Computed values

| Formula | Symmetry | System | Method | Remark | Result |
|---|---|---|---|---|---|
| (100) HfF4 surface | - | ligand transfer F* + B(CH3)3 → CH3* + BF(CH3)2, which hands CH3 to a top Hf atom (originally bonded to 6 F), 1.52 nm² supercell | transition-state theory on rev-vdW-DF2//r²SCAN+rVV10 | r2SCAN+rVV10 missed its lab check on barriers; the products lie above the transition state | log10(rate/s⁻¹) per free site, from the gas at 1 Torr and 150 °C -5.1; log10(rate/s⁻¹) per free site, from the gas at 1 Torr and 250 °C -4.2; log10(rate/s⁻¹) per free site, from the gas at 1 Torr and 350 °C -3.7; common logarithm of the elementary-step rate constant in s⁻¹ at 150 °C, referenced to the adsorbed state 4.6; common logarithm of the elementary-step rate constant in s⁻¹ at 250 °C, referenced to the adsorbed state 5.7; common logarithm of the elementary-step rate constant in s⁻¹ at 350 °C, referenced to the adsorbed state 6.5 |
| α-quartz O2Si | P3221, #154 | complex of phosphorus substituting for silicon and gallium substituting for silicon (P_{Si}–Ga_{Si}), charge 0, atom: Ga with 4 O at 1.78 to 1.90 Å, part of the defect | DFT-r2SCAN | - | net Bader charge on Ga in the ground state 2.01 e |
| amorphous InGaZnO4 | - | O atom (bonded to 1 In and 2 Ga; 3.04 Å from the defect) at interstitial H (charge -1; as H on metal; nearest metals Ga at 1.9 Å, In at 1.9 Å, Ga at 3.2 Å, Ga at 3.2 Å and Ga at 3.4 Å) | LAK on r²SCAN geometries | such values missed their lab check; a learned potential made the glass; usually not the lowest form at this charge; includes a lasting rearrangement of the glass; the sign means little, as η is near 1 | electric quadrupole coupling constant C_Q of the O-17 nucleus -3.31 MHz |
| gas-phase reaction RuF(CO)4⁻ → RuF(CO)3⁻ + CO | - | - | ωB97M-V//ωB97X-D3(BJ) | not checked against measurements | D(0 K) 0.91 eV |
| T-phase (P42/nmc) ZrO2 (112) film with 8 layers of metal ions and vacuum on both sides | - | 3.6 × 3.6 × 5.2 Å cell setting, each surface with 1 × (2 N in place of 3 O) per 37 Å² cell | one-shot HSE06 on r²SCAN+rVV10 orbitals and geometries | not checked against measurements | total energy of the corresponding bulk phase relative to the bulk m-phase (P21/c) 96.6 meV per cation |
| clean (100)-oriented TiN surface | - | bis(ethylcyclopentadienyl)ruthenium adsorbed on a full inhibitor layer of isopropanol (bound by iPrOH → C3H7O* + ½ H2; 5.0 per nm²), less one molecule per cell,, surface cell area 1.78 nm² | transition-state theory on rev-vdW-DF2//r²SCAN+rVV10 | not checked against measurements; with estimated vibrations | kB T² d ln k_des/dT for molecular desorption at 250 °C 0.57 eV; 150 °C rate constant for desorption as the intact molecule, as log10(k/s⁻¹) 11.5; 250 °C rate constant for desorption as the intact molecule, as log10(k/s⁻¹) 12.8 |
| bare W(100) | - | one impact of a neutral 15 eV He atom, incident along the normal, on a line that passes 1.16 Å from W at the top and 1.63 Å from W at the top, slab at 0 K, depths below the host's highest atom, negative above it | r²SCAN molecular dynamics | one trajectory, not a mean | kinetic energy of the substrate at t = 58.7 fs 3.22 eV; kinetic energy of the substrate at t = 103.3 fs 2.31 eV; kinetic energy of the substrate at t = 145.3 fs 2.07 eV |
| amorphous InGaZnO_x (In/Ga/Zn molar ratio 1/3/6) | - | Zn atom (bonded to 4 O at 1.92 to 2.01 Å), melt-quench model no. 4, without defects | HSE06 on r²SCAN geometries | such values missed their lab check; a learned potential made the glass | ⁶⁷Zn quadrupole coupling constant (C_Q) -17.1 MHz |
| amorphous InGaZnO_x (In/Ga/Zn molar ratio 2/2/1) | - | O atom (neighbours Ga at 1.84 Å (which has 4 O), Zn at 1.94 Å (4 O), Ga at 1.97 Å (5 O)), pristine, quenched model 2, 1 eV broadening, energies calibrated against the measured ZnO peak | r²SCAN with a full core hole | such values missed their lab check; a learned potential made the glass | O K-edge absorption onset at a cross section of 0.25 Mb 532.13 eV; O K-edge XAS centroid (528–548 eV) 538.40 eV; O K-edge XANES peak energy (peak 1 of 3) 534.3 eV; energy position of oxygen K-edge XANES peak 2 of 3 536.8 eV; photon energy at the 3rd of 3 O K-edge absorption maxima 539.3 eV |
| RhAl intermetallic | Pm-3m, #221 | free-standing 3.13 nm thick (100) film, 21-atomic-layer slab, Al termination on both surfaces, 300 K, current ∥ [011] | DFT-r2SCAN | not checked against measurements; magnetic here, unlike the bulk, perhaps spuriously | ballistic electrical conductance per unit transverse length 18.7 G₀/nm; ballistic conductance per unit cross-sectional area 0.463 ×10¹⁵ S/m²; ballistic conductance per unit area relative to bulk 1.13; conductivity ratio σ/σ_bulk assuming equal, constant relaxation times 0.934; percentage of ballistic conductance from the spin channel that dominates transport 50 % |
| the reaction CH2CH* → CH2C* + H* on Si-terminated hexagonal MoSi2(10-11) | - | - | RPBE//rev-vdW-DF2 | not checked against measurements | energy of reaction with all species adsorbed separately 0.03 eV |
| aqueous-phase H3PO4-mediated hydrolysis of the Si–N linkage in hydrogen-rich nitride or polysilazane modeled as the SiH3-NHSiH3 cluster | - | associative pathway, 3 additional explicit waters, etchant concentration 1 mol/L | ωB97M-V/SMD//B3LYP-D4 | this method missed its lab check | electronic energy of the entrance-channel complex relative to the separated-reactant asymptote -18.8 kJ mol⁻¹; Eel(TS1, Si-O formation) − Eel(separated reactants) -15.8 kJ mol⁻¹; ΔE_elec of the intermediate (adduct) vs. separated reactants -38.2 kJ mol⁻¹; E_elec(TS2, Si–N breaking and H transfer) − E_elec(separated reactants) -35.4 kJ mol⁻¹; ΔE_elec of the product complex vs. separated reactants -77.4 kJ mol⁻¹ |
| gaseous FeI(CO)⁺ | - | cation of: carbonyliodoiron | ωB97M-V//ωB97X-D3(BJ) | - | spin multiplicity of the ground state 5 |
| TaN (tantalum nitride) | P-6m2, #187 | dissolved Ru, rich limits from the elemental reference phases or the onset of spontaneous vacancy formation, neglecting secondary compound phases | RPBE on r²SCAN geometries | the same calculation in r2SCAN missed its lab check; may not be converged with the cell's size; this route is in doubt | equilibrium activation energy Q for diffusion via N vacancies in the Ta-rich limit, measured from its lowest-energy site 8.11 eV; activation energy for N-vacancy-mediated diffusion at equilibrium under N-rich conditions, referenced to the most stable site 13.78 eV |
| decomposition of CO* into C* and O* over Ru(0001) with a pre-existing adlayer of 9.8 CO/nm² | - | supercell area of 1.02 nm² | harmonic transition-state theory on RPBE//rev-vdW-DF2 | - | log10 of the forward rate constant in s⁻¹ at 200 °C -16.3; log10 of the forward rate constant in s⁻¹ at 300 °C -11.3; log10 of the forward rate constant in s⁻¹ at 400 °C -7.8; log10 of the site-normalized backward rate constant in s⁻¹ at unit coverages, 300 °C -3.3; base-10 logarithm of the reaction probability per incident gas molecule at 300 °C, if not blocked by the layer -19.6 |
| O_i at an asymmetric Σ27 GB in bcc Mo ((1 -4 1)/(-11 -4 5), 35.4°) | - | number 83 of 87 candidate sites, most stable first, ranked by a machine-learned force field, solute areal density 0.79 nm⁻² | DFT-r2SCAN | not checked against measurements; it moved off that site as it relaxed | segregation energy, E_seg = E(segregated) − E(most stable site in bulk Mo) -0.88 eV |
| second transition state in the aqueous cleavage of the In-O bond of [In(OH)3-OSi(OH)3]⁻ (a cluster model of a silicate of In) by H2O2 (keeping its O-O bond) | - | 3 further explicit waters, etchant at 1 mol/L, a path on which the metal first binds the new group; at this point: 2 H transfers | B3LYP-D4/C-PCM | - | length of the In–O bond to the leaving group 2.212 Å; magnitude of the imaginary frequency ν‡ 726 cm-1 |
| Rh(CH2CHCH2)3 + CH3OH → Rh(CH2CHCH2)2(CH3O) + CH3CHCH2 (gas-phase protonolysis) | - | - | transition-state theory with Eckart tunneling on ωB97M-V//ωB97X-D3(BJ) | this method missed its lab check on rates | log10 of the high-pressure-limit rate constant (cm³ molecule⁻¹ s⁻¹) at 100 °C -23.1; log10 of the high-pressure-limit rate constant (cm³ molecule⁻¹ s⁻¹) at 200 °C -21.4; log10 of the high-pressure-limit rate constant (cm³ molecule⁻¹ s⁻¹) at 300 °C -20.2; log10 of the high-pressure-limit rate constant (cm³ molecule⁻¹ s⁻¹) at 400 °C -19.4 |
| fluorinated alpha-Al2O3(0001), 15.3 F/nm² | - | ligand transfer F* + Si(CH3)3(NMe2) → NMe2* + SiF(CH3)3, which hands NMe2 to a top Al atom (originally bonded to 3 O and 3 F), 1.37 nm² supercell | ωB97M-V//r²SCAN+rVV10 | not checked against measurements; a surface atom is also pulled from its site | ΔE_rxn (separated reactants → adsorbed products, before desorption) 1.41 eV |
| wurtzite Al0.83Sc0.17N with La on 16.7% of the cation sites | - | stress-free, one quasi-random Al32Sc8La8N48 cell | r²SCAN+rVV10 | - | density (ρ) 4.173 g/cm3; effective polar phonon frequency perpendicular to the c axis 494 cm-1; effective polar phonon frequency parallel to c 437 cm-1 |
| B_Al at the 180° (21-30) domain wall in wurtzite AlN | - | kinked IDB*, kink spacing 2½ cells, migrating by kink motion, charge state 0, one defect per 82 Å² of wall | PBEsol on r²SCAN+rVV10 geometries | not checked against measurements | Ea for the wall step through the defect, easier direction 0.728 eV; ΔE‡ of the domain-wall step through the defect, harder direction 0.732 eV; overall barrier to wall passage through the defect, lower-barrier direction 1.139 eV; maximum cumulative energy rise as the domain wall passes the defect, harder direction 1.139 eV; barrier to domain-wall motion in the defect-free reference, same wall area 0.940 eV |
| Si-doped polar orthorhombic HfO2 (Pca2₁) with Si on 6.25% of cation sites | - | no applied stress, one quasirandom Hf30Si2O64 supercell, single-domain homogeneous reversal, Pbcm-mediated, O crossing from one side of the cation planes to the other | DFT-r2SCAN | not checked against measurements | transition-state energy for polarization switching, relative to the initial polar state 201.0 meV per formula unit; ΔE(reversed − initial), same dopant site occupancy 0.1 meV per formula unit; spontaneous polarization Ps (half the switched charge along c) 83.2 μC/cm2 |
| CNH2(ads) → CNH(ads) + H(ads) on Si-terminated PtSi(011) (axes b < a < c) | - | - | RPBE//rev-vdW-DF2 | the surface itself rearranges | forward activation barrier from the adsorbed reactant 0.89 eV |
| reaction AlH(N(CH3)2)* → Al(N(CH3)2)* + H* on Al-terminated Al3Ti(110) | - | - | harmonic transition-state theory on optB88-vdW//rev-vdW-DF2 | the same calculation in rev-vdW-DF2 missed its lab check on barriers | log10 of the forward rate constant in s⁻¹ at 200 °C 4.7; log10 of the forward rate constant in s⁻¹ at 300 °C 6.1; log10 of the forward rate constant in s⁻¹ at 400 °C 7.1; log10 of the site-normalized backward rate constant in s⁻¹ at unit coverages, 300 °C 11.2 |
| an extra Ga atom in amorphous sp²-bonded BN | - | charge +1, mean over cells | DFT-r2SCAN | the glass is a bond-switching model | Bader atomic charge of Ga at the TS of the hop 0.80 e; transition-state total magnetic moment for migration 0 μB; shortest interatomic distance to Ga at the migration transition state 2.22 Å; transition-state strain energy of the glass matrix for migration -0.39 eV |
| monoclinic HfO2 | P21/c | interstitial H next to interstitial H, net spin 0 μB at charge 0 and 1 μB at charge -1 | DD-r²SCAN | one charge is never the lowest (negative U); one vibration describes it poorly; such values missed their lab check | SHR in charge state 0, from the geometry of charge state -1 20; effective harmonic phonon energy of the q = 0 potential energy curve in the 0/-1 configuration coordinate diagram 83 meV; effective harmonic phonon energy of the q = -1 potential energy curve in the 0/-1 configuration coordinate diagram 67 meV |
| CF2 adsorbed on the clean InP(110) surface | - | non-dissociative adsorption, θ = 0.68 nm⁻² | ωB97M-V//r²SCAN+rVV10 | the same calculation in r2SCAN+rVV10 missed its lab check; a bond of the surface opens | adsorption energy E_ads (negative = exothermic) -1.11 eV |
| interstitial N at the coincidence interface of Si-terminated CoSi2(111) with bcc Ta(110) | - | area per solute 1.22 nm², surface cell ratio 5:8, relative rotation 24.7°, residual Ta strain 0.5% / -1.5% | DFT-PBEsol | the same calculation in r2SCAN missed its lab check; an idealized interface, with no sites tried inside the Ta; the conductor would break within itself first | effect of solute on work of separation, per solute atom, Rice-Wang (positive = cohesion-enhancing, negative = embrittling), CoSi2-side fracture surface carrying the solute 2.54 eV |
| rutile-type TiO2 | - | (110) film strained 25% of the way to the lattice of SnO2, space group Imma | DD-PBE0 on r²SCAN+rVV10 geometries | not checked against measurements; its symmetry isn't settled | calculated band-gap energy 3.03 eV |
| diamond cubic Si | Fd-3m, #227 | arsenic hopping between interstitial positions, path: the lowest for long-range travel, charge -1 | DFT-r2SCAN | this method missed its lab check | lowest eigenvalue of the saddle-point elastic dipole tensor relative to the orientation-averaged ground state (positive for lattice expansion) -6.8 eV; intermediate principal value of the saddle-point elastic dipole tensor relative to the orientation-averaged ground state (positive = expansive) -3.6 eV; highest principal value of the activation elastic dipole tensor (saddle point minus orientation-averaged ground state, positive for expansion) 12.8 eV |
| HF adsorbed on GaN(0001) with NH2 on 3/4 of the top Ga atoms and NH3 on the remaining 1/4 | - | non-dissociative adsorption, θ = 0.95 nm⁻² | RPA@PBEsol//r²SCAN+rVV10 | not checked against measurements; the slab has an unscreened polarization field; at best metastable, as a reacted form is lower in r2SCAN+rVV10 | adsorption energy E_ads (negative = exothermic) -0.26 eV |
| the Ni adatom on Ni-terminated δ-Ni2Si(100) | - | ideal cut, lowest-energy termination | r²SCAN + transition-state theory with r²SCAN vibrations | this method missed its lab check on pure metals' adatoms | log₁₀(D∥ / cm² s⁻¹) of the defect at 300 °C, parallel to [010] -11.5; log10 of the surface mass-transport diffusivity δD (cm³/s) at 100 °C along [010], stoichiometric crystal -29.8; log10 of the surface mass-transport diffusivity δD (cm³/s) at 300 °C along [010], stoichiometric crystal -22.8; log10 of the surface mass-transport diffusivity δD (cm³/s) at 400 °C along [010], stoichiometric crystal -20.9 |